Computed values

## ordered In$_{0.5}$Ga$_{0.5}$S$_{0.5}$Se$_{0.5}$, two-dimensional structure
PBE results
calculated band gap E$_g$: 1.34 eV

## ordered In$_{0.5}$Ga$_{0.5}$P (P3m1)
HSE06@PBE results
calculated band gap E$_g$: 1.29 eV
experiment: In0.5Ga0.5P (alloy, F-43m): band gap = 1.9 eV (298 K, direct, random alloy (disordered Ga/In))

## K1 La1 O6 Ti2 (Amm2), pressurized to 2 GPa
PBE results
calculated band gap E$_g$: 1.99 eV

## Al2PAs (R3m), at 6 GPa
GW (G₀W₀@PBE) results
calculated band gap E$_g$: 1.93 eV

## C1 Si1 (P3m1), uniaxially strained by +3% along [0001]
GW (G₀W₀@PBE) results
calculated band gap E$_g$: 2.46 eV
experiment: unstrained C1 Si1 (α (wurtzite), P63mc): band gap = 3.3 eV (indirect)

## GaAl5N6 (P31m)
HSE06@PBE results
calculated band gap E$_g$: 4.95 eV

## Cd3 Mg1 O6 Zn2 (P31m), uniaxially strained by -1% along [11$\bar{2}$0]
PBE0@PBE results
calculated band gap E$_g$: 2.46 eV

## As2 S1 Te2 (R3m)
revPBE+D3(BJ) results
remark: doubtful: the gap is so narrow that the bands may be crossed or inverted
calculated band gap E$_g$: 0.09 eV

## Pb2 Se1 Sn1 Te2 (P3m1)
HSE06 results
calculated band gap E$_g$: 0.69 eV

## S4 Sn1 Sr2 (Ama2), uniaxially strained by +2% along [100]
GLLB-SC results
calculated band gap E$_g$: 4.57 eV

## AlB6N6As (Fmm2)
PBE+D3(BJ) results
calculated band gap E$_g$: 0.00 eV

## As2S3, sheet, -2% uniaxial strain in its plane, at right angles to a shortest lattice vector
HSE06@PBE results
calculated band gap E$_g$: 2.83 eV